Task: estimate the rev-vdW-DF2 result for HN(CH3)2 adsorbed on the N-terminated (10-11) surface of ε-TaN.
Answer: d(N_ads–Ta_surf), shortest 2.29 Å and C-N bond length of the adsorbed species 1.49 Å